First-principles data

formula  symmetry  functional  result
C2/c ferrous metasilicate clinopyroxene  -  HSE  calculated smallest valence-to-conduction band separation at the same k-point 3.18 eV
tetragonal BiHfNbO6  P4_2nm  HSE  calculated smallest valence-to-conduction band separation at the same k-point 3.47 eV; calculated E_gap with SO coupling 3.26 eV; calculated lowest direct energy gap with spin–orbit effects 3.31 eV
monoclinic MnSb2O6Te  C2/c  HSE  calculated smallest valence-to-conduction band separation at the same k-point 3.25 eV; calculated E_gap with SO coupling 3.20 eV
triclinic TlMnFeCl5  P-1  r2SCAN+U+rVV10  calculated smallest valence-to-conduction band separation at the same k-point 2.76 eV; calculated E_gap with SO coupling 2.75 eV
orthorhombic Cs2MnZrS4  Fddd  HSE  calculated smallest valence-to-conduction band separation at the same k-point 3.25 eV
rhombohedral NaSr3BiO6  R-3c  HSE  calculated smallest valence-to-conduction band separation at the same k-point 3.71 eV; calculated E_gap with SO coupling 3.56 eV; calculated lowest direct energy gap with spin–orbit effects 3.73 eV
BaB2O3(OH)2  P2/c  HSE  calculated smallest valence-to-conduction band separation at the same k-point 6.71 eV; calculated E_gap with SO coupling 6.71 eV
orthorhombic CaSnSeS  Pmm2  HSE  calculated smallest valence-to-conduction band separation at the same k-point 0.32 eV; calculated E_gap with SO coupling 0.13 eV; calculated lowest direct energy gap with spin–orbit effects 0.24 eV